Calculated properties

Task: estimate the r2SCAN+rVV10 result for a 6-cation-layer (100) free-standing slab of GaN in the body-centred tetragonal (P42/mnm) phase (indexed on a 5.5 × 5.5 × 3.2 Å cell, 2×1 cell, with 4 H2O taken up on each face per 35 Å² cell) (remark: not checked against measurements).
Answer: surface stress along the cell's 6.38 Å edge (positive if tensile) -2.14 N/m, surface stress perpendicular to the cell's 6.38 Å edge (positive if tensile) -1.47 N/m and magnitude of the shear surface stress along the cell's 6.38 Å edge 0.08 N/m